The etch step (*Si)2SiF2 + HF(g) → (*Si)SiF3 + *SiH (HF breaking the Si-Si back bond; once the site has reacted with 1 F2) on Si(100)-(2×1) surface with every surface dimer terminated by one F per atom (1.18 nm² slab cell) was studied in transition-state theory on HSE06-D3(BJ)//r2SCAN+rVV10 (remark: r2SCAN+rVV10 missed its lab check on barriers), where its log10 of the reaction rate per free site (s⁻¹) from the gas at 1 Torr and 25 °C equals -17.8, its log10 of the reaction rate per free site (s⁻¹) from the gas at 1 Torr and 250 °C equals -9.0, its log10 of the reaction rate per free site (s⁻¹) from the gas at 1 Torr and 600 °C equals -4.3, its log10 k (k in s⁻¹) at 25 °C, starting from the adsorbed state equals -11.8 and its log10 k (k in s⁻¹) at 250 °C, starting from the adsorbed state equals -1.6.
Within transition-state theory on r2SCAN+rVV10, the reaction OH* + aniline → NHPh* + H2O (surface group's replacement) on α-cristobalite SiO2(101) with 4.9 single silanols per nm² (1.63 nm² cell) (remark: not checked against measurements) is found to have a log10 of the reaction rate per free site in s⁻¹ from the gas at 1 Torr and 100 °C of -14.6, a log10 of the reaction rate per free site in s⁻¹ from the gas at 1 Torr and 200 °C of -11.6, a log10 of the reaction rate per free site in s⁻¹ from the gas at 1 Torr and 300 °C of -9.6, a log10 of the reaction rate per free site in s⁻¹ from the gas at 1 Torr and 400 °C of -8.2, a log10 k (s⁻¹) for barrier crossing from the adsorbed state, 100 °C of -11.7 and a log10 k (s⁻¹) for barrier crossing from the adsorbed state, 200 °C of -6.6.
The reaction Si2H6(g) + H* → Si2H5* + H2(g) (exchange with a surface group; the molecule's Si atom gives one of its own H atoms to the leaving group, and takes the surface's) at a surface Ge atom next to Si on H/Si(001)-(2×1) (in-plane supercell area 2.36 nm²) was studied in transition-state theory on HSE06-D3(BJ)//r2SCAN+rVV10 (remark: not checked against measurements), where its log10 of the reaction rate per free site in s⁻¹ from the gas at 1 Torr and 400 °C equals -9.4, its log10 of the reaction rate per free site in s⁻¹ from the gas at 1 Torr and 600 °C equals -6.4, its log10 of the reaction rate per free site in s⁻¹ from the gas at 1 Torr and 800 °C equals -4.4, its log10 of the reaction rate per free site in s⁻¹ from the gas at 1 Torr and 1000 °C equals -3.0, its log10 k (s⁻¹) for barrier crossing from the adsorbed state, 400 °C equals -2.4 and its log10 k (s⁻¹) for barrier crossing from the adsorbed state, 600 °C equals 1.4.